DFT results

Calculations on Si substituting for Co at the Σ3 (112)[1-10] symmetric tilt grain boundary in fluorite CoSi2 (solute concentration per unit boundary area: 0.96 nm⁻²) with r2SCAN (remark: not checked against measurements) yield a most-stable-site segregation energy, bulk CoSi2 same-site reference, negative when bound of -0.46 eV.